First-principles data

gaseous TiCl3(OMe2) (name: trichloro(dimethyl ether)titanium) was studied in ωB97M-V//ωB97X-D3(BJ) (remark: not checked against measurements), where its adiabatic IE equals 7.45 eV.
Within ωB97M-V//ωB97X-D3(BJ), gaseous MoCl4(NHMe2) (name: tetrachloro(dimethylamine)molybdenum) (remark: not checked against measurements) is found to have an adiabatic IE of 8.36 eV.
gaseous Pt(CO)3 (name: tricarbonylplatinum) was studied in B2GP-PLYP-D3(BJ)//ωB97X-D3(BJ) (remark: this method's mean absolute error is over its lab check's limit), where its adiabatic IE equals 8.66 eV.
Within B2GP-PLYP-D3(BJ)//ωB97X-D3(BJ), gaseous IrClBr (name: bromochloroiridium) (remark: not checked against measurements; a ground state's spin is unsure) is found to have an adiabatic IE of 9.68 eV.
Within ωB97M-V//ωB97X-D3(BJ), gaseous CCl2CH (remark: not checked against measurements) is found to have an adiabatic ionization potential with rearrangement of the cation of 8.32 eV.
gaseous BMeCl (name: chloro(methyl)boron) was studied in PBE0-D3(BJ)//ωB97X-D3(BJ), where its adiabatic IE equals 6.75 eV.
Within PBE0-D3(BJ)//ωB97X-D3(BJ), gaseous RhF3 (name: rhodium trifluoride) (remark: not checked against measurements; a ground state's spin is unsure) is found to have an adiabatic IE of 11.52 eV, an electron affinity (adiabatic) of 3.38 eV and a negative-ion vertical detachment energy of 3.82 eV.
gaseous SnH(iPr) (name: hydrido(isopropyl)tin) was studied in ωB97M-V//ωB97X-D3(BJ) (remark: not checked against measurements), where its adiabatic IE equals 7.59 eV.